FeGa2Al4 (Cmcm, #63) | DFT (PBE) | highest spin magnetic moment among all atomic sites 0.000 μB
W3Mn20C6 (Fm-3m, #225) | DFT (PBE) | highest spin magnetic moment among all atomic sites 0.950 μB
Zn2VAs2O9 (I4cm, #108) | DFT (r2SCAN) | highest spin magnetic moment among all atomic sites 1.080 μB
AgFeC2O6 (R-3, #148), uniaxially strained by -3% along [0001], zero transverse strain | PBE0 (remark: not the ground state) | highest spin magnetic moment among all atomic sites 4.114 μB
CoCO3 (R-3c, #167) | DFT (PBEsol) | highest spin magnetic moment among all atomic sites 2.499 μB
ScBiMn2O6 (R3, #146) | DFT (r2SCAN) | highest spin magnetic moment among all atomic sites 4.071 μB
RbMnMo2O8 (C2/m, #12) | PBE+U | highest spin magnetic moment among all atomic sites 3.820 μB
NiMn2SnO6 (R3), +3% biaxial strain in the (0001) plane | MS2 | highest spin magnetic moment among all atomic sites 4.162 μB
KNaFeF4 (Amm2, #38), same cell size and shape as KNaMnF4 | DFT (PBEsol) | highest spin magnetic moment among all atomic sites 3.470 μB
Ru2WVO8 (Cmmm), on the lattice of Hf2WVO8 | hybrid DFT (HSE06) (remark: doubtful) | highest spin magnetic moment among all atomic sites 1.825 μB
Mn3SeO6 (R3), on the lattice of Mn3WO6 | DFT (PBEsol) | highest spin magnetic moment among all atomic sites 4.352 μB
MgGdP2 (I4_1/amd, #141) | PBE+U | highest spin magnetic moment among all atomic sites 6.910 μB
NaFeO2 (C2/m, #12) | DFT (PBE) | highest spin magnetic moment among all atomic sites 3.535 μB; vs lab value: NaFeO2 (β, Pna21): ordered moment 4.2 μB (for Fe, 290 K)
CdFeC2O6 (R-3, #148) | mBJ | highest spin magnetic moment among all atomic sites 3.748 μB
HfVS3Se (P3m1) | DFT (LDA) | highest spin magnetic moment among all atomic sites 1.044 μB
Na14Ni2O9 (P-3) | DFT (r2SCAN) | highest spin magnetic moment among all atomic sites 1.560 μB
NaMnH3 (Pm-3m, #221), +1.5% biaxial strain in (111), no Poisson relaxation | DFT (PBEsol) (remark: not the ground state) | highest spin magnetic moment among all atomic sites 3.802 μB | strain energy 1.472 meV per atom | average in-plane normal stress (+ tensile, − compressive) 1.748 GPa
MgCdCo4O6 (P3m1, #156) | DFT (PBE) | highest spin magnetic moment among all atomic sites 2.538 μB
Sc2FeSe4 (Fd-3m, #227) | DFT (LDA) | highest spin magnetic moment among all atomic sites 3.466 μB
MnZnO2 (Pmc2_1, #26), (001)-plane biaxial strain: -3% | SCAN | highest spin magnetic moment among all atomic sites 4.453 μB
CoZnO2 (Cm, #8) | DFT (PBEsol) | highest spin magnetic moment among all atomic sites 2.280 μB
Zr2CrFe3 (Amm2, #38) | DFT (PBE) | highest spin magnetic moment among all atomic sites 1.870 μB
MnCoAs (P4/nmm, #129) | DFT (PBE) | highest spin magnetic moment among all atomic sites 2.714 μB
MnFePt (Fmm2, #42), -1.5% [001] uniaxial strain | DFT (PBE) (remark: doubtful: the cell may not be fully relaxed) | highest spin magnetic moment among all atomic sites 2.555 μB | uniaxial stress (tension positive) -2.487 GPa